Simulation summary

According to r²SCAN+rVV10, the m-WO3(001)-supported W_5 cluster (bare support) (lowest heaped or upright form) (remark: may include a change of the surface itself) has a closest W···W contact within the cluster of 2.41 Å, a nearest-neighbor distance to a surface O atom of 1.84 Å, a total Bader charge of the cluster of 3.14 e, a sum of the Hirshfeld spin moments of the cluster atoms of 1.0 Bohr magnetons and an E_adh, frozen free-cluster reference (positive = bound) of 12.28 eV.